Simulation summary

## Ru(C2H4) on the (10-11) surface of ruthenium
rev-vdW-DF2 results
shortest bond from adsorbate Ru to surface Ru: 2.45 Å
largest Ru-C bond length inside the adsorbate: 2.20 Å
largest C-H bond length inside the adsorbate: 1.10 Å
carbon–carbon bond length in the adsorbate: 1.42 Å